DFT results

crystal	space group	system	method	result
(11-20) Zr5AlSn3 surface	#193	-	r²SCAN	surface formation energy 1.66 J/m²
NeV54	#123	no spin	r²SCAN	heat of formation 0.11 eV per atom
Zr6CO2	#162	-	r²SCAN	G 68 GPa; Young's modulus 180 GPa
AgGaGeSe4	#82	-	r²SCAN+rVV10	bulk modulus 39 GPa